## gas-phase reaction SiMe3Cl + HF → SiMe2FCl + CH4
CCSD(T)//PBE0-D3(BJ) results
remark: not checked against measurements; the barrier from the reactants' complex may be much higher
single-step enthalpy of the transition state relative to separated reactants at 298 K: 146.6 kJ/mol

## hydroxylated monoclinic HfO2(-111) with terminal and bridging OH densities of 2.3 and 2.3 nm⁻² respectively, band of the symmetric Si-C stretch of CH3 bonded to Si (one mode per cell) at the reacting site after the step O-H* + SiMe3(NMe2) → O-SiMe3* + HNMe2, cell covering 1.3 square nanometres
PBEsol results
remark: not checked against measurements; the product may have lower forms; rough, from few k-points
IR intensity per cell summed over both in-plane directions: 2.7 km/mol